Simulation summary

The initial uptake of SiH2I2 after the inhibitor (dimethylamino)trimethylsilane (100 Pa; a full layer wherever it stays) on bare Cu(111) versus methylated amorphous SiO₂ (a model of SiOCH), with 2.8 Si-CH₃ and 1.4 OH per nm² (at 10 Pa precursor) was studied in transition-state theory on optB88-vdW//r2SCAN+rVV10 (no better than guessing on published processes) (remark: r2SCAN+rVV10 missed its lab check on sticking probabilities; first steps on ideal surfaces, not a film's selectivity; one patch of a glass that a learned potential made; the slab may have a lower form; this approach missed its lab check on selectivity; uptake on Cu(111) may be too high; uptake on SiOCH may be too low), where its log10 of the Cu(111)/SiOCH uptake rate ratio at 250 °C equals 12.3, its log10 of the Cu(111)/SiOCH uptake rate ratio at 400 °C equals 10.7 and its log10 of the Cu(111)/SiOCH uptake rate ratio at 550 °C equals 9.5.